r2SCAN run on amorphous Si52Mg25P23 oxide (remark: a learned potential made the glass) finished: DC dielectric constant = 4.75
r2SCAN with HSE06's shift run on Ge0.48Te0.52O2 glass (remark: a learned potential made the glass) finished: calculated Eg (Tauc) = 3.96 eV, optical constant n at 633 nm = 1.954
r2SCAN run on Si0.66B0.27Ba0.07OxNy glass (N/(N+O) = 0.19) (remark: a learned potential made the glass) finished: DC dielectric constant = 5.28
r2SCAN+rVV10 run on Hf0.59Nb0.2La0.11Al0.1O1.995 glass (remark: a learned potential made the glass) finished: density ρ = 7.490 g/cc, Young's modulus = 124 GPa, average cation coordination number = 6.20, mean bond length ⟨d⟩ = 2.115 Å, formation energy relative to the pure elements = -3.51 eV per atom